## amorphous In-Zn oxide (In:Zn = 5:1), In atom (with a share of the trapped electrons; neighbours O at 2.11, 2.18 and 2.20 Å; nearest metal Zn at 2.90 Å; 1.57 Å from the defect) at an O vacancy (charge 0; the missing O was bonded to 2 In and 2 Zn; nearest metals In at 1.6 Å, Zn at 1.9 Å, In at 2.2 Å, Zn at 2.7 Å and In at 3.8 Å)
r2SCAN results
remark: such values missed their lab check, which had only other elements; a learned potential made the glass; it may ionize in a larger cell
quadrupole coupling C_Q of ¹¹⁵In: -125 MHz
field-gradient asymmetry η: 0.81

## an N vacancy near the interface of amorphous Al2O3 on amorphous Si3N4, 3.1 Å into the amorphous Si3N4 from interface 2, at a site bonded to 3 Si
TASK results
remark: one site in one model; the carrier is trapped on other atoms nearby; not converged with the cell's size; the same calculation in HSE06 missed its lab check
effective correlation energy U (charge +2): -0.64 eV
effective correlation energy U (charge +1): 3.45 eV

## Ti solute at the fcc Rh Σ7 (321)[-111] STGB, sitting substitutionally on Rh positions, solute excess counted as 1.23 solute atoms per nm²
r²SCAN + Landauer transport results
remark: this method missed its lab check on pure metals' clean boundaries; the solute hardly binds there; the solute's site lies off the boundary plane; may not be converged
specific resistance added to the clean boundary's: 0.031 fΩ m²
specific resistance: 0.535 fΩ m²
mean electron reflection probability: 55.3 %
Landauer conductance per area: 1.033 ×10¹⁵ S/m²

## cubic zinc selenide, Gd substituting for Zn (Gd_Zn)
r²SCAN with HSE06 band edges results
remark: this method missed its lab check
highest stable charge: 1 e
lowest stable charge: 0.00 e

## adsorbate-free Pt(111), surface Pt atom (bonded to 9 Pt, and to C of the adsorbate; 0.2 Å above the adsorbate-free surface's top heavy atom; one of 2 alike) beside the adsorbed product of the step Et* → CH2=CH2* + H* (earlier: Et is adsorbed alone), adsorbate coverage of 0.94 per nm²
r²SCAN on r²SCAN+rVV10 geometries results
remark: the program warned about the relaxation's electronic state; the product may have lower forms
Bader charge of Pt (ground state): 0.05 e
Bader charge of Pt (with the core hole, counting its charge): 0.09 e

## orthorhombic Hf0.5Zr0.5O2(100) on amorphous SiO2, O atom (bonded to 1 N at 1.21 Å and 1 Zr at 2.35 Å with an angle of 82°; bonded to the added N; 0.6 Å into the amorphous SiO2 from the interface) at an O vacancy with added N (charge +3; spin moment 2 μB; 0.1 Å into the orthorhombic Hf0.5Zr0.5O2 from the interface) in a stack
HSE06 results
remark: one small model of the interface; the alloy is an ordered stand-in; includes a wider rearrangement of the stack; atoms move off their sites
intrinsic-atomic-orbital (IAO) charge of O (ground state): -0.16 e

## Si(001)-2×1 surface without adsorbates, band of the Si-H stretch of SiH bonded to Ge and two Si (one mode per cell) at the reacting site after the step Ge2H6(g) → Ge2H5* + H* (at the two atoms of one dimer (bare Si and bare Ge)), 2.4 nm² per periodic cell
PBEsol results
remark: the product may have lower forms
mean length of the stretching bonds: 1.508 Å

## a-Ga2O3, random O atom, pristine
r²SCAN with half a core hole results
remark: such values missed their lab check; a learned potential made the glass
centroid of the O K-edge absorption (over 528 to 548 eV, with 1 eV broadening, calibrated to ZnO's measured peak, mean over the 56 sites where it's bonded to 3 Ga): 539.46 eV
centroid of the O K-edge absorption (over 528 to 548 eV, with 1 eV broadening, calibrated to ZnO's measured peak, mean over the 5 sites where it's bonded to 4 Ga): 539.45 eV

## gaseous TiCl3(Me-amd), name: trichloro(N,N'-dimethylacetamidinato)titanium
binary-encounter-Bethe (BEB) theory on Hartree-Fock orbitals with an ωB97M-V threshold results
remark: not checked against measurements
peak total electron-impact ionization cross section: 25.2 Å²
electron energy at the peak of the ionization cross section: 76 eV

## 2H-WSe2 (P63/mmc), N on Se's site, net spin 1 μB at charge 0 and 0 μB at charge -1
HSE06 results
remark: such values missed their lab check
emission width at 0 K (electron capture at charge 0): 0.06 eV
emission width at 0 K (hole capture at charge -1): 0.05 eV

## the reaction MoCp2* → Mo(cyclo[CCHCHCHCH])(Cp)* + H* on Mo/Si-terminated tetragonal MoSi2(110)
r²SCAN+rVV10//rev-vdW-DF2 results
remark: the same calculation in rev-vdW-DF2 missed its lab check
activation barrier from the adsorbed reactant: 0.40 eV

## tungsten (W) (Im-3m, no. 229), periodically ordered alloy containing 1 Au_W per 16 W lattice sites, neutral W15Au supercell, space group Pm-3m, uniaxial tension along [100], transverse stresses relaxed
r2SCAN results
strain energy (at 15% tensile strain): 227.7 meV/atom
strain energy (at 16.3% tensile strain): 254.9 meV/atom
strain energy (at 17.5% tensile strain): 278.2 meV/atom
strain energy (at 18.1% tensile strain): 290.2 meV/atom
strain energy (at 18.8% tensile strain): 301.9 meV/atom
strain energy (at 20% tensile strain): 322.6 meV/atom